## Sr2Zr3O8 [C2/m], S substituting for O (site 1 of 3), 1 in 16
DFT (PBEsol) results
computed max. energy gap near E_F: 3.268 eV
computed electronic gap between occupied and empty levels: 3.268 eV

## monoclinic PdPt₅Te₁₂ [C2/m]
DFT-LDA results
average DOS within approximately ±0.4 eV of the Fermi level: 0.381 states/eV per atom

## NbPd5Al [P4/mmm], Cu substituting for Pd (11-fold site), 1 in 20
DFT (PBEsol) results
average DOS within approximately ±0.4 eV of the Fermi level: 0.626 states/eV per atom

## In4Se3S [P2/m], sheet, 1 layer
rVV10 results
cleavage energy: 0.32 J m-2

## trigonal Sc₂Se [P3̄m1], Scᵢ⁰, 27-site supercell
v2-sregTM results
remark: doubtful: a label or description may not fit the structure that was computed
average DOS within approximately ±0.4 eV of the Fermi level: 0.997 states/eV per atom

## tetragonal Ge₂Ta₂Ti [P4/mbm], (100) slab, 10.1 Å thick film
PET-MAD-S 1.6 (machine-learned potential) results
γ_surf: 2.45 J m-2

## PdNi2Al3 [P4/mmm], (110) surface, 4.1 Å film
DFT (PBEsol) results
γ_surf: 1.72 J m-2

## monoclinic HgI₄SnTl₂ [C2/m], (010) slab, 7.0 Å thick film
HSE12s results
remark: doubtful: it includes the strain energy of another functional's geometry
γ_surf: 0.15 J m-2

## monoclinic Ba₂PSbSn [P2₁/m], (100) slab, 22.1 Å thick film
HSE06 hybrid DFT results
IP: 2.96 eV

## monoclinic Al₂In₆N₅P₃ [Cm], V_In⁰ (site 6 of 6), 32-site supercell
HSE06 hybrid DFT results
average DOS within approximately ±0.4 eV of the Fermi level: 0.278 states/eV per atom

## orthorhombic potassium aurate [Cmcm], V_K⁰, 48-site supercell
HSE06 hybrid DFT results
computed max. energy gap near E_F: 2.940 eV
computed electronic gap between occupied and empty levels: 0.000 eV
cell spin magnetic moment: 1 μB
maximum site-projected spin moment: 0.050 μB

## orthorhombic Te₅Ti [Cmcm]
HSE06+D3(BJ) results
remark: doubtful
average DOS within approximately ±0.4 eV of the Fermi level: 0.140 states/eV per atom

## CsAcSSe [R3m], (11-20) surface, 4.5 Å film
sX-LDA results
computed minimum direct band gap: 2.712 eV

## tetragonal CuTiZr [P4/nmm], (100) slab, 6.1 Å thick film
HSE06 hybrid DFT results
work function φ: 3.30 eV

## tetragonal HfMoN [P4/nmm]
MVS results
average DOS within approximately ±0.4 eV of the Fermi level: 0.390 states/eV per atom

## tetragonal Ir₂Si₂Sr [P4/nmm]
MACE-MPA-0 (machine-learned potential) results
remark: without LO-TO splitting
highest optical phonon frequency at Γ: 329 1/cm

## monoclinic C₅Ge₃ [Cm]
RPA@r2SCAN results
ΔH_f: 0.64 eV atom⁻¹

## BaIrPdIn2 [P4/nmm], (100) surface, 4.7 Å film
DFT (PBEsol) results
work function φ: 2.68 eV

## monoclinic Mg₂S₄SeZn₃ [Cm]
r2SCAN+D3(BJ)-ATM+SOC results
electron band mass: 0.21 m_e

## MoRuRhCo [Pm], neutral Ru vacancy (next to 2 Co, 4 Mo, 4 Rh and 2 Ru), 32-atom cell, from the pure elements
vdW-DF2 results
remark: doubtful: it includes the strain energy of another functional's geometry
formation energy: 0.68 eV

## monoclinic Al₂GaIn₄N₇ [Cm], Pb_In (site 1 of 4), 1 of 8 replaced
r2SCAN meta-GGA results
energy of substitution: 2.45 eV

## Sc4Ru3In [P4/mmm], Zr substituting for Sc, 1 in 16
vdW-DF-C09 results
remark: doubtful: it includes the strain energy of another functional's geometry
energy of substitution: 0.00 eV

## Mg3PtPd, (001) film, about 9 Å thick ({110} on the underlying tetragonal axes), with Zn for the outermost Mg
r2SCAN meta-GGA results
work function φ: 4.63 eV

## Nb2MoCN2 [P3m1], neutral Mo vacancy, 24-atom cell
DFT (PBEsol) results
average DOS within approximately ±0.4 eV of the Fermi level: 0.388 states/eV per atom